Calculated properties

HZO (space group No. 65), Ca on the Zr site (Ca_Zr) | r2SCAN with HSE06 band edges + a polaron self-interaction correction | zero-phonon transition energy for electron capture by the q = -1 defect: 4.48 eV | Franck–Condon shift for electron capture at charge -1: 1.32 eV | mean phonon energy of the q → q − 1 electron-capture transition with q = -1: 50 meV | HR factor S, lower limit (e⁻ capture, charge state -1): 26.4 | classical barrier for nonradiative electron capture in the -1 charge state: 1.88 eV | photoluminescence linewidth at 300 K for recombination of a conduction-band electron with the defect in charge state -1: 0.70 eV
MgAl2O4 spinel (space group Fd-3m), Ti on Mg's site | HSE06 (remark: this method missed its lab check on levels) | zero-phonon line energy E_ZPL for capture of a hole by the defect with charge +1: 3.59 eV | Franck–Condon relaxation energy on hole trapping by the +1 charge state: 1.46 eV | mean phonon energy ħω for hole capture at q = +1: 87 meV | lower limit on the Huang–Rhys factor for hole capture by a center of charge +1: 16.9 | crossing-point barrier for nonradiative multiphonon hole capture by the center in charge state +1: 0.77 eV | PL peak position for radiative hole capture by the +1 charge state: 2.13 eV
rhombohedral BTO, Ru on the Ba site (Ru_Ba) | DD-RSH-CAM | zero-phonon transition energy for electron capture by the q = +2 defect: 2.81 eV | Franck–Condon shift for electron capture at charge +2: 1.12 eV | mean phonon energy of the q → q − 1 electron-capture transition with q = +2: 68 meV | classical barrier for nonradiative electron capture in the +2 charge state: 0.63 eV | peak photon energy emitted if electron capture by the +2 charge state is radiative: 1.69 eV | photoluminescence linewidth at 300 K for recombination of a conduction-band electron with the defect in charge state +2: 0.70 eV
MgZnO2 (space group No. 26), Mo in an interstitial position (Mo_i), ordered alloy | HSE06 (remark: a lower state may be missing; the guest may have taken a host atom's site; a charge may not be stable; this method missed its lab check on levels) | zero-phonon transition energy for electron capture by the q = +4 defect: 1.94 eV | Franck–Condon shift for electron capture at charge +4: 1.65 eV
B3 aluminum phosphide, Nb on the Al site (Nb_Al) | HSE06 | zero-phonon transition energy for electron capture by the q = +1 defect: 1.28 eV | Franck–Condon shift for electron capture at charge +1: 0.18 eV | mean phonon energy of the q → q − 1 electron-capture transition with q = +1: 46 meV | HR factor S, lower limit (e⁻ capture, charge state +1): 3.9 | classical barrier for nonradiative electron capture in the +1 charge state: 1.68 eV | peak photon energy emitted if electron capture by the +1 charge state is radiative: 1.10 eV
2H-molybdenum ditelluride, Sn on the Mo site (Sn_Mo) | HSE06 | zero-phonon transition energy for electron capture by the q = 0 defect: 0.77 eV | Franck–Condon shift for electron capture at charge 0: 0.02 eV | peak photon energy emitted if electron capture by the 0 charge state is radiative: 0.75 eV | photoluminescence linewidth at 300 K for recombination of a conduction-band electron with the defect in charge state 0: 0.07 eV
zinc blende ZnS (space group No. 216), Ta on the Zn site (Ta_Zn) | DD-RSH-CAM | zero-phonon transition energy for electron capture by the q = +2 defect: 2.53 eV | Franck–Condon shift for electron capture at charge +2: 0.37 eV | mean phonon energy of the q → q − 1 electron-capture transition with q = +2: 37 meV | HR factor S, lower limit (e⁻ capture, charge state +2): 9.9 | classical barrier for nonradiative electron capture in the +2 charge state: 3.17 eV | peak photon energy emitted if electron capture by the +2 charge state is radiative: 2.16 eV
InAlP2 (space group No. 115), Co on the In site (Co_In) | r2SCAN with HSE06 band edges (remark: this method missed its lab check on levels) | zero-phonon transition energy for electron capture by the q = 0 defect: 1.67 eV | Franck–Condon shift for electron capture at charge 0: 0.19 eV | mean phonon energy of the q → q − 1 electron-capture transition with q = 0: 37 meV | HR factor S, lower limit (e⁻ capture, charge state 0): 5.0 | classical barrier for nonradiative electron capture in the 0 charge state: 2.94 eV | photoluminescence linewidth at 300 K for recombination of a conduction-band electron with the defect in charge state 0: 0.25 eV
Ga7AlAs8 (space group No. 216), Zr on the Ga site (Zr_Ga), ordered-alloy host, Wyckoff position 24g, coordinated by 4 As atoms (mean bond length 2.46 Å) | HSE06 (remark: this method missed its lab check on levels) | zero-phonon line energy E_ZPL for capture of a hole by the defect with charge 0: 1.08 eV | Franck–Condon relaxation energy on hole trapping by the 0 charge state: 0.08 eV | PL peak position for radiative hole capture by the 0 charge state: 1.00 eV | emission linewidth at 300 K for hole capture by the 0 charge state: 0.15 eV
hexagonal La2O3 (space group P-3m1), Co on La's site | DD-RSH-CAM (remark: this method missed its lab check on levels) | zero-phonon transition energy for electron capture by the q = 0 defect: 3.53 eV | Franck–Condon shift for electron capture at charge 0: 1.47 eV | mean phonon energy of the q → q − 1 electron-capture transition with q = 0: 72 meV | HR factor S, lower limit (e⁻ capture, charge state 0): 20.3 | classical barrier for nonradiative electron capture in the 0 charge state: 0.72 eV | peak photon energy emitted if electron capture by the 0 charge state is radiative: 2.06 eV
Mg3CdTe4 (space group No. 215), Pt in an interstitial position (Pt_i), ordered alloy | r2SCAN+rVV10 with HSE06 band edges (remark: a lower state may be missing) | zero-phonon transition energy for electron capture by the q = +1 defect: 2.03 eV | Franck–Condon shift for electron capture at charge +1: 0.36 eV | mean phonon energy of the q → q − 1 electron-capture transition with q = +1: 21 meV | HR factor S, lower limit (e⁻ capture, charge state +1): 17.4 | classical barrier for nonradiative electron capture in the +1 charge state: 1.92 eV | photoluminescence linewidth at 300 K for recombination of a conduction-band electron with the defect in charge state +1: 0.33 eV
InAl3As4 (space group No. 215), Au on the Al site (Au_Al), ordered alloy | r2SCAN with HSE06 band edges | zero-phonon line energy E_ZPL for capture of a hole by the defect with charge -2: 1.24 eV | Franck–Condon relaxation energy on hole trapping by the -2 charge state: 0.14 eV | mean phonon energy ħω for hole capture at q = -2: 24 meV | lower limit on the Huang–Rhys factor for hole capture by a center of charge -2: 6.0 | crossing-point barrier for nonradiative multiphonon hole capture by the center in charge state -2: 2.09 eV | emission linewidth at 300 K for hole capture by the -2 charge state: 0.21 eV
Ga3AlP4 (space group P-43m), Na on Al's site, an ordered alloy | HSE06 | zero-phonon transition energy for electron capture by the q = -1 defect: 1.46 eV | Franck–Condon shift for electron capture at charge -1: 0.31 eV | mean phonon energy of the q → q − 1 electron-capture transition with q = -1: 27 meV | HR factor S, lower limit (e⁻ capture, charge state -1): 11.5 | classical barrier for nonradiative electron capture in the -1 charge state: 1.06 eV | peak photon energy emitted if electron capture by the -1 charge state is radiative: 1.15 eV
cubic dysprosia, Ba on the Dy site (Ba_Dy), Wyckoff 8a site, 6-fold coordinated by O, mean neighbour distance 2.28 Å | r2SCAN with HSE06 band edges + a polaron self-interaction correction (remark: a charge may not be stable; this method missed its lab check on levels) | zero-phonon transition energy for electron capture by the q = 0 defect: 4.35 eV | Franck–Condon shift for electron capture at charge 0: 1.13 eV | mean phonon energy of the q → q − 1 electron-capture transition with q = 0: 49 meV | HR factor S, lower limit (e⁻ capture, charge state 0): 23.0 | classical barrier for nonradiative electron capture in the 0 charge state: 2.30 eV | photoluminescence linewidth at 300 K for recombination of a conduction-band electron with the defect in charge state 0: 0.64 eV
MgZn7Se8 (space group No. 216), Pt on the Zn site (Pt_Zn), alloy with ordered site occupancy, 4b crystallographic site with 4 adjacent selenium atoms, 2.47 Å away on average | r2SCAN with HSE06 band edges | zero-phonon transition energy for electron capture by the q = +1 defect: 1.70 eV | Franck–Condon shift for electron capture at charge +1: 0.28 eV | mean phonon energy of the q → q − 1 electron-capture transition with q = +1: 19 meV | HR factor S, lower limit (e⁻ capture, charge state +1): 15.1 | classical barrier for nonradiative electron capture in the +1 charge state: 1.79 eV | photoluminescence linewidth at 300 K for recombination of a conduction-band electron with the defect in charge state +1: 0.29 eV
luzonite Ga3AlAs4, Ba on the Al site (Ba_Al), ordered alloy | DD-RSH-CAM (remark: this method missed its lab check on levels) | zero-phonon transition energy for electron capture by the q = 0 defect: 1.14 eV | Franck–Condon shift for electron capture at charge 0: 0.35 eV | mean phonon energy of the q → q − 1 electron-capture transition with q = 0: 13 meV | HR factor S, lower limit (e⁻ capture, charge state 0): 26.0 | classical barrier for nonradiative electron capture in the 0 charge state: 0.46 eV | peak photon energy emitted if electron capture by the 0 charge state is radiative: 0.80 eV
MgZnSe2 (space group No. 115), Ru on the Mg site (Ru_Mg), ordered alloy | HSE06 | zero-phonon line energy E_ZPL for capture of a hole by the defect with charge -1: 2.27 eV | Franck–Condon relaxation energy on hole trapping by the -1 charge state: 0.23 eV | mean phonon energy ħω for hole capture at q = -1: 29 meV | lower limit on the Huang–Rhys factor for hole capture by a center of charge -1: 7.7 | crossing-point barrier for nonradiative multiphonon hole capture by the center in charge state -1: 4.67 eV | PL peak position for radiative hole capture by the -1 charge state: 2.05 eV
orthorhombic antimony triselenide, Ag on the Sb site (Ag_Sb), Wyckoff position 4c, coordinated by 6 Se at an average distance of 2.95 Å | r2SCAN+rVV10 with HSE06 band edges (remark: a lower state may be missing; a charge may not be stable) | zero-phonon transition energy for electron capture by the q = -1 defect: 0.94 eV | Franck–Condon shift for electron capture at charge -1: 0.21 eV | mean phonon energy of the q → q − 1 electron-capture transition with q = -1: 16 meV | HR factor S, lower limit (e⁻ capture, charge state -1): 12.9 | classical barrier for nonradiative electron capture in the -1 charge state: 0.65 eV | photoluminescence linewidth at 300 K for recombination of a conduction-band electron with the defect in charge state -1: 0.25 eV
InAl3P4 (space group No. 215), Rh on the In site (Rh_In), ordered alloy | DD-RSH-CAM | zero-phonon transition energy for electron capture by the q = 0 defect: 1.42 eV | Franck–Condon shift for electron capture at charge 0: 0.30 eV | mean phonon energy of the q → q − 1 electron-capture transition with q = 0: 36 meV | HR factor S, lower limit (e⁻ capture, charge state 0): 8.1 | classical barrier for nonradiative electron capture in the 0 charge state: 1.06 eV | peak photon energy emitted if electron capture by the 0 charge state is radiative: 1.12 eV